Simulation summary

r²SCAN+rVV10 predicts that AlPO4 in No. 5 has a bulk modulus K of 10 GPa. In the lab, AlPO4 (phase not stated) shows a bulk modulus of 36 GPa.
r²SCAN+U predicts that Sr3CoTaO7 in I4mm has a bulk modulus K of 134 GPa.
r²SCAN+rVV10 gives MgTe in No. 164 a bulk modulus K of 22 GPa.
PBEsol predicts that Mn3Ti8N12 in No. 12 has a bulk modulus K of 257 GPa.
r2SCAN predicts that LaFe4Al8 in P1 has a bulk modulus K of 104 GPa.
r2SCAN gives Hf2Zr2CN3 in No. 166 a bulk modulus K of 263 GPa.
r2SCAN gives Fe8GaGe2 in No. 71 a bulk modulus K of 130 GPa.
r²SCAN+U predicts that NaCu3Mg2Ru2O12 in No. 201 has a bulk modulus K of 176 GPa.